First-principles data

formula & system & functional & remark & isotropic ¹¹⁵In hyperfine coupling [MHz] & principal ¹¹⁵In hyperfine value (smallest in size) [MHz] & principal ¹¹⁵In hyperfine value (middle in size) [MHz] & principal ¹¹⁵In hyperfine value (largest in size) [MHz] \\
\hline
a-InGaZnO$_{4}$ (low density, 4.75 g/cc) & In atom (neighbours O at 2.09, 2.10, 2.11, 2.12 and 2.15 Å; nearest metal Zn at 2.97 Å; 4.78 Å from the defect) at an O vacancy (charge +1; the missing O was bonded to 1 In and 2 Zn; nearest metals In at 1.9 Å, Zn at 2.4 Å, Zn at 2.7 Å, Ga at 3.2 Å and Ga at 3.4 Å) & LAK on r2SCAN geometries & not checked against measurements; a learned potential made the glass; the isotropic part lacks core polarization; this form is never the stable one in HSE06 & 143 & 142 & 142 & 145 \\